near-interface Y_Hf in an a-HfO2/a-InGaZn4O7 stack (0.7 Å into the amorphous HfO2 from interface 1, at a site bonded to 5 O) was studied in r2SCAN (remark: one site in one model; shallow levels aren't counted), where its equilibrium trap charge state with EF at Ev of a-InGaZn4O7 equals 1 e and its defect charge state with the Fermi level at the conduction band edge of amorphous InGaZn4O7 equals -1 e.